First-principles data

In4P3N (Cm); DFT (r2SCAN); average nearest-neighbor distance at the 4-coordinate N site 2.274 Å
cubic NaCaP (F-43m); DFT (r2SCAN); enthalpy of formation -0.99 eV/atom
rhombohedral TeSe2 (R-3m); HSE06+D3; theoretical band gap E_g 0.51 eV
monoclinic Ca3Cd2As4 (C2/m), in the Ca3Cd2P4 lattice; GAM; DOS within ~0.2 eV of E_F 0.162 states/eV per atom